Pd(110)–1L ZrS3 interface | r²SCAN+rVV10 (remark: the sheet didn't stay whole) | ΔE_vac on adding the sheet 0.165 eV
RhTe2–1L Bi2Se3 interface | r²SCAN+rVV10 | ΔE_vac on adding the sheet -0.111 eV
Rh(110)–1L MoSSe (S side down) interface | r²SCAN+rVV10 | ΔE_vac on adding the sheet -0.328 eV
Al(110)–1L arsenene interface | r²SCAN+rVV10 | ΔE_vac on adding the sheet 0.159 eV
1T-TaS2–1L BiOCl interface | r²SCAN+rVV10 | ΔE_vac on adding the sheet -0.022 eV
Ag(110)–1L Bi2Te3 interface | r²SCAN+rVV10 | ΔE_vac on adding the sheet 0.021 eV
Pd(110)–1L WSSe (Se side down) interface | r²SCAN+rVV10 | ΔE_vac on adding the sheet 0.304 eV
Mg(10-10)–1L MoTe2 interface | r²SCAN+rVV10 | ΔE_vac on adding the sheet 0.412 eV
IrTe2–1L ZrS3 interface | r²SCAN+rVV10 | ΔE_vac on adding the sheet 0.061 eV
1T-TaSe2–1L h-BN interface | r²SCAN+rVV10 | ΔE_vac on adding the sheet -0.161 eV
Rh(110)–1L SnS interface | r²SCAN+rVV10 (remark: the sheet didn't stay whole) | ΔE_vac on adding the sheet -0.500 eV
1T-TaSe2–1L GaS interface | r²SCAN+rVV10 | ΔE_vac on adding the sheet -0.086 eV
monolayer PtSe2 on IrTe2 | r²SCAN+rVV10 | ΔE_vac on adding the sheet -0.066 eV
IrTe2–1L SnO interface | r²SCAN+rVV10 | ΔE_vac on adding the sheet -0.565 eV
1T-TaSe2–1L SnSe2 interface | r²SCAN+rVV10 | ΔE_vac on adding the sheet 0.293 eV
monolayer PtS2 on Mg(0001) | r²SCAN+rVV10 (remark: the sheet didn't stay whole) | ΔE_vac on adding the sheet 1.295 eV